First-principles data

HfZrO4 [Pc, monoclinic], point defect V(Hf), polar orthorhombic phase, Hf and Zr in alternate (001) planes, charge -3, spin 1/2, about C1 symmetry, nucleus: Zr with 7 O at 2.00 to 2.31 Å, 2.14 Å from the atom with the most spin by PBEsol on HSE06 geometries (remark: this charge is never the stable one; the isotropic part lacks core polarization) -> ⁹¹Zr anisotropic hyperfine coupling constant b (A∥ = a + 2b) -0.82 MHz
monoclinic ZrO2 [P2_1/c, monoclinic], point defect V(O), charge -1, spin 1/2, on the O site with 4 Zr at a mean 2.21 Å, about C1 symmetry, nucleus: Zr with 6 O at 2.03 to 2.32 Å, 3.31 Å from the atom with the most spin by HSE06 hybrid DFT (remark: hardly checked against measurements for such a metal; the orbital term is left out, and may be large; the isotropic part lacks core polarization) -> ⁹¹Zr anisotropic hyperfine coupling constant b (A∥ = a + 2b) 3.50 MHz